First-principles data

Task: estimate the transition-state theory on ωB97M-V//r²SCAN+rVV10 result for the ligand transfer Cl* + Hacac → acac* + HCl, which hands acac to a top Cu atom (originally bonded to 3 Cl) on (110) facet of CuCl (1.60 nm^2 surface supercell) (remark: r2SCAN+rVV10 missed its lab check on barriers; a lower path may exist; the products lie above the transition state; the whole slab distorted, so it may not be the real surface).
Answer: log10 of the rate constant of crossing the barrier in s⁻¹ (from the adsorbed state, 150 °C) -8.5, log10 of the rate constant of crossing the barrier in s⁻¹ (from the adsorbed state, 250 °C) -4.1 and log10 of the rate constant of crossing the barrier in s⁻¹ (from the adsorbed state, 350 °C) -1.1

Q: What does RPBE at r²SCAN's lattice give for the Te_{Si}-Cl_{i} associate in silicon (Si) (+1 charge state, slightly distorted from Cs to C1 symmetry) (remark: may depend on the cell's size and k-points)?
A: The bond length Cl-Si (at the defect) is 2.098 Å.

Task: estimate the scalar-relativistic ωB97M-V result for an isolated pair of neutral He and Mo atoms (lowest electronic state found, relative to the separate atoms) (remark: not checked against measurements).
Answer: interaction energy (0.3 Å apart) 763.3 eV, interaction energy (0.35 Å apart) 544.8 eV, interaction energy (0.4 Å apart) 393.6 eV, interaction energy (0.45 Å apart) 287.3 eV, interaction energy (0.5 Å apart) 212.4 eV and interaction energy (0.6 Å apart) 121.2 eV

Q: What does PBE0-D3(BJ)//ωB97X-D3(BJ) give for the gas-phase dissociative ionization e⁻ + Hf(OiPr)4 → Hf(OiPr)3⁺ + OiPr + 2 e⁻ (remark: not checked against measurements)?
A: The thermochemical threshold energy at 0 K is 10.67 eV.

Task: estimate the DFT-r2SCAN result for the 108 O atoms in amorphous oxide of In and Ga in the atomic ratio 3:1 (undefected host, quenched structure no. 2) (remark: such values missed their lab check; a learned potential made the glass).
Answer: mean size of the quadrupole coupling C_Q of ¹⁷O (over all) 3.68 MHz, mean size of the quadrupole coupling C_Q of ¹⁷O (over the 53 bonded to 3 metals) 4.76 MHz and mean size of the quadrupole coupling C_Q of ¹⁷O (over the 55 bonded to 4 metals) 2.63 MHz

Q: What does PBEsol ΔSCF on r²SCAN+rVV10 geometries give for an O atom (bonded to N) of intact adsorbed NO on Ru(0001), with a quarter layer of O in hcp hollows (2×2) (coverage 0.99 per nm²) (remark: not checked against measurements)?
A: The core-level O 1s binding-energy shift (relative to O bonded to 2 H in gaseous H2O, after adding the adsorbate-free surface's work function) is -2.28 eV.

Q: What does ωB97M-V//ωB97X-D3(BJ) give for the gas-phase reaction SiCl(CH3)3 + cyclo[CH2SiH2CH2SiH2] → Si(CH3)3(CH2SiH2CH2SiH2Cl) (second reactant: a molecular model of a carbosilane ring of two Si; surface modeled: a low-k organosilicate) (remark: not checked against measurements; another of the model's groups binds in the highest saddle, which may lie too low)?
A: The activation enthalpy at 298 K (from separated reactants, singlet path) is 191.7 kJ/mol.

Task: estimate the LDA + Landauer transport result for L12 Al3Sc Σ5 (210)[001] STGB containing Ti substituted for Al (0.89 solute atoms/nm²) (remark: the same calculation in r2SCAN missed its lab check on pure metals' clean boundaries; what a magnetic solute adds depends strongly on the functional; the functionals differ on the solute's moment; may not be converged; its magnetic state is unsure).
Answer: specific resistance of one spin channel alone (spin up) 3.94 fΩ m² and specific resistance of one spin channel alone (spin down) 3.94 fΩ m²

Task: estimate the B2GP-PLYP-D3(BJ)//ωB97X-D3(BJ) result for the EI fragmentation Ni(CO)3(NH3) + e⁻ → [CO]⁺ + Ni(CO)2(NH3) + 2e⁻ (gas phase) (remark: not checked against measurements).
Answer: thermochemical threshold energy at 0 K 15.57 eV

Q: What does rev-vdW-DF2 give for CO adsorbed on Co/Si-terminated CoSi(100) precovered with 9.4 SiCl per nm² (1.17 nm² cell) (remark: the layer rearranges into a higher form than its reference, and a lower one may exist)?
A: The shortest bond from adsorbate C to surface Co is 1.75 Å and the C-O bond length within the adsorbate is 1.15 Å.

Q: What does r²SCAN on r²SCAN+rVV10 geometries give for a C atom (in C3H9Si; bonded to 3 H and Si; one of 3 alike) of reacted SiMe3(OMe) (split into C3H9Si (on O) and CH3O (on Hf)) on (-111)-oriented monoclinic HfO2 after surface hydroxylation (2.3 × 10¹⁴ terminal and 2.3 × 10¹⁴ bridging OH groups/cm²) (surface concentration Γ = 0.76 nm⁻²) (remark: other products may be lower)?
A: The Bader charge of C (ground state) is -0.69 e, the Bader charge of C (with the core hole, counting its charge) is -1.40 e, the adsorbate's gain of Bader electrons with the core hole (which overstates the charge transfer) is 0.09 and the range of the initial-state C 1s shifts over the like atoms (highest less lowest) is 0.33 eV.

Task: estimate the DFT-r2SCAN result for Sb_{Al} in corundum (alumina) (μ_tot(q = -1) = 1 μB, μ_tot(q = -2) = 0 μB) (remark: such values missed their lab check).
Answer: relaxation energy (charge -1, from the geometry of charge -2) 1.53 eV, Huang Rhys factor (charge -1, from the geometry of charge -2) 33, effective phonon energy (charge -1, along the -1/-2 configuration coordinate) 39 meV, relaxation energy (charge -2, from the geometry of charge -1) 1.46 eV, Huang Rhys factor (charge -2, from the geometry of charge -1) 30 and effective phonon energy (charge -2, along the -1/-2 configuration coordinate) 41 meV

Task: estimate the ωB97M-V/C-PCM//B3LYP-D4 result for aqueous Si-Ge oxidation by CH3CO3H (SiGe cluster model: SiH2(GeH3)-GeH3) (extra explicit H2O: 3, etchant: 1 mol/L, mechanism: one-step oxidation) (remark: this method missed its lab check; the change with temperature is unreliable; ωB97M-V's barriers for Ge and SiGe are far above those from measured etch rates).
Answer: log10 of the Eyring rate per bond in s⁻¹ (80 °C, 1 mol/L of etchant) -8.7

Task: estimate the DFT-r2SCAN result for interstitial O2 in amorphous In-Zn-O (In:Zn = 2:1) (at a site beside a void where it rests at charge 0 as a triplet O2 molecule, with O bonded to Zn at 2.18 Å, In at 2.62 Å, and O bonded to In at 2.59 Å) (remark: a learned potential made the glass; not checked against measurements, and a related check on crystals missed; one site in one model; includes a lasting rearrangement of the glass; in a larger cell the conduction band may take its electrons).
Answer: effective correlation energy U 0.71 eV

Task: estimate the r²SCAN+rVV10 result for (001)-oriented polar orthorhombic ZrO2 (space group Pca2_1) between short-circuited (0001)-oriented rhenium electrodes (8 cation planes thick, hcp Re strained to fit the film, abrupt single-domain model, polarization counted from cubic fluorite, planes counted from the interface that the polarization points away from) (remark: not checked against measurements; the electrode is strained by up to 6.0%).
Answer: mean cation Bader charge in cation plane 1 2.45 e, mean cation Bader charge in cation plane 2 2.67 e, mean cation Bader charge in cation plane 3 2.68 e, mean cation Bader charge in cation plane 4 2.68 e, mean cation Bader charge in cation plane 5 2.68 e and mean cation Bader charge in cation plane 6 2.68 e

Task: estimate the CCSD(T)//PBE0-D3(BJ) result for the gas-phase reaction [MgF2]2 → 2 MgF2 (remark: not checked against measurements).
Answer: dissociation enthalpy at 298 K 253.3 kJ/mol

Q: What does CCSD(T)//PBE0-D3(BJ) give for the gas-phase reaction SiI3OH → SiI2OH + I (remark: not checked against measurements)?
A: The reaction enthalpy at 298 K is 289.2 kJ/mol.

Q: What does DFT-PBEsol give for ZrO2 in the tetragonal P42/nmc phase with 6.25% silicon and 6.25% titanium substitution on the cation sublattice (cell and ions relaxed to zero stress, single Zr28Si2Ti2O64 SQS cell) (remark: not checked against measurements; the tetragonal cell is distorted, and is tetragonal only on average)?
A: The shortest edge of the pseudocubic cell is 5.024 Å, the middle edge of the pseudocubic cell is 5.040 Å and the longest edge of the pseudocubic cell is 5.212 Å.

Task: estimate the DFT-HSE06 result for interstitial O in amorphous In-Ga-Zn oxide (In:Ga:Zn = 3:2:1) (at a site where it rests at charge 0 as a peroxide ion, with O bonded to Ga at 1.91 Å, In at 2.16 Å, and O bonded to Zn at 1.98 Å, Ga at 2.01 Å) (remark: a learned potential made the glass; not checked against measurements, and a related check on crystals missed; the RPA puts such levels lower in energy; one site in one model).
Answer: transition level below conduction band (0/-2) 0.87 eV

Task: estimate the CCSD(T)//ωB97X-D3(BJ) result for the gas-phase dissociative ionization e⁻ + TaBr5 → TaBr4⁺ + Br + 2 e⁻ (remark: not checked against measurements).
Answer: thermochemical threshold energy at 0 K 9.66 eV

Task: estimate the HSE06 on r²SCAN geometries result for an O atom (bonded to 1 In and 2 Ga; 2.73 Å from the defect) at interstitial H (charge -1; as H on metal; nearest metals In at 1.7 Å, Ga at 1.9 Å, Zn at 2.9 Å, Ga at 3.0 Å and Ga at 3.2 Å) in amorphous In-Ga-Zn-O (In:Ga:Zn = 3:1:2) (remark: such values missed their lab check; a learned potential made the glass; usually not the lowest form at this charge).
Answer: quadrupole coupling C_Q of ¹⁷O 6.59 MHz

Task: estimate the DFT-r2SCAN result for oxygen vacancy near the a-HfO2/a-InGaZn4O7 interface (1.8 Å into the amorphous HfO2 from interface 2, total charge +2, reaction: H in the O vacancy + H on a nearby anion → the vacancy + H2) (remark: one path at one site in one model; the products have a lower arrangement; only H's modes are counted; not checked against measurements).
Answer: zero-point correction to the forward barrier (with hydrogen) -0.104 eV, zero-point correction to the forward barrier (with deuterium) -0.074 eV, zero-point correction to the reverse barrier (with hydrogen) -0.087 eV, zero-point correction to the reverse barrier (with deuterium) -0.062 eV, zero-point correction to the reaction energy (with hydrogen) -0.017 eV and zero-point correction to the reaction energy (with deuterium) -0.012 eV

Task: estimate the ωB97M(2)//PBE0-D3(BJ) result for the gas-phase reaction TeH(SH) → Te + H2S (remark: not checked against measurements; the products need a change of spin).
Answer: activation enthalpy at 298 K (one step) 139.5 kJ/mol

Task: estimate the ωB97X-D3(BJ) result for gaseous AlCl2(NEt2)⁺ (doublet, cation of: dichloro(diethylamido)aluminium).
Answer: Hirshfeld charge on the Al atom 0.57 e, Hirshfeld charge on each Cl atom -0.12 e, Hirshfeld charge on the diethylamido ligand 0.66 e, Hirshfeld spin population on the Al atom 0.03, Hirshfeld spin population on each Cl atom 0.01 and Hirshfeld spin population on the diethylamido ligand 0.94

Task: estimate the DFT-r2SCAN result for a free-standing [010] NW (diameter 0.8 nm) of orthorhombic nickel monosilicide (NiSi) [#62] (14-atom Ni7Si7 repeat unit) (remark: partly reconstructed from the ideal cut; magnetic here, unlike the bulk, perhaps spuriously; functionals differ widely on its moments; its moments gain little, and may vanish with more k-points).
Answer: largest atomic magnetic moment 0.15 μB, lowest atomic magnetic moment (negative if opposed to the largest) 0.00 μB and net sum of the atomic magnetic moments (per 14-atom cell) 0.41 μB

Q: What does ωB97M-V/SMD//B3LYP-D4 give for the aqueous cleavage of the Si-Si bond of SiH-Si at a corner of a ten-atom cage cut from silicon and capped with H, as on a (111) face (a cluster model of silicon) by water (pure water, 3 explicit water molecules added, via the associative pathway) (remark: this method missed its lab check)?
A: The electronic energy of the reactant complex relative to the separated reactants is -21.9 kJ/mol, the electronic energy of the first transition state relative to the separated reactants (Si-O forms and 2 H transfers) is 69.2 kJ/mol, the electronic energy of the first intermediate relative to the separated reactants (adduct) is 67.8 kJ/mol, the electronic energy of the second transition state relative to the separated reactants (Si-Si breaks) is 95.6 kJ/mol, the electronic energy of the second intermediate relative to the separated reactants (with the bond broken and a new group on the center) is 89.4 kJ/mol and the electronic energy of the third transition state relative to the separated reactants (2 H transfers) is 101.0 kJ/mol.

Task: estimate the PBEsol on HSE06 geometries result for Sn on Zr's site in monoclinic ZrO2 [P21/c] (charge +1, spin 1/2, about C1 symmetry, nucleus: Zr with 7 O at 2.05 to 2.27 Å, 2.27 Å from the atom with the most spin) (remark: the isotropic part lacks core polarization).
Answer: axial ⁹¹Zr hyperfine coupling b (A∥ = a + 2b) 0.31 MHz

Q: What does rev-vdW-DF2//r²SCAN+rVV10 give for the reaction [C4H8O]* + Ru(chd)(CO)3 → [C4H8O]Ru(chd)(CO)2* + CO (Ru(chd)(CO)3 = tricarbonyl(1,3-cyclohexadiene)ruthenium) at a full inhibitor layer of butanal (bound by butanal → C4H8O*; 0.9 per nm²) on amorphous Si3N4 with 4.3 NH2 and 4.3 NH per nm² (1.16 nm² cell) (remark: not checked against measurements; a structure isn't fully relaxed; from a constrained structure, not a true saddle; its edge-sharing tetrahedra may be unusually reactive; one patch of a glass that a learned potential made; the slab has a lower form)?
A: The transition-state energy (relative to the separated reactants) is 3.28 eV and the activation barrier (from the adsorbed state) is 3.98 eV.

Task: estimate the LAK + Boltzmann transport with a constant relaxation time result for monoclinic calcium diantimonide (CaSb2) [#11] (r2SCAN cell and atomic positions, with c > a > b) (remark: the same calculation in r2SCAN missed its lab check on Hall coefficients for a constant mean free path; without dispersion, so weakly bound layers or chains may lie too far apart; a component's sign depends on the scattering that is assumed; so anisotropic that a polycrystal's value can lie far from the mean).
Answer: ordinary weak-field Hall coefficient at 295 K (negative if electron-like) (averaged over directions) 27.2 ×10⁻¹⁰ m³/C

Task: estimate the B3LYP-D4/C-PCM result for the first transition state in the aqueous cleavage of the Si-N bond of Si(NH2)2F-N(SiH3)2 (a cluster model of silicon nitride) by water (3 further explicit waters, in pure water, associative path; at this point: Si-O forms).
Answer: Si-N distance (bond to the leaving group) 1.734 Å, magnitude of the imaginary frequency 67 cm-1, Si-O distance (forming bond) 2.444 Å and angle between the forming bond and the bond to the leaving group 83 degrees

Q: What does r²SCAN + T-matrix and Boltzmann transport give for W_{Ga} in gallium phosphide (GaP) (defect charge -1, concentration 1e20 cm⁻³, carrier-phonon scattering not included) (remark: this method missed its lab check on dopants that give free carriers; the defect's scattering is probably a little low)?
A: The lattice thermal conductivity at 300 K (free paths limited by boundaries to 20 nm) is 6.40 W/(m K), the lattice thermal conductivity at 300 K (free paths limited by boundaries to 100 nm) is 13.6 W/(m K) and the lattice thermal conductivity at 300 K (free paths limited by boundaries to 1000 nm) is 25.0 W/(m K).

Task: estimate the optB88-vdW//r²SCAN+rVV10 result for a full inhibitor layer of CF3COOH (bound by CF3COOH → C2OF3* + O* + ½ H2) on bare tungsten(110) (A = 1.48 nm², θ = 3.4 molecules nm⁻²) (remark: r2SCAN+rVV10 missed its lab check on layers' densities and losses; the first product reacted further).
Answer: mean reaction energy per molecule -3.83 eV and reaction energy of putting back the most weakly held molecule -3.30 eV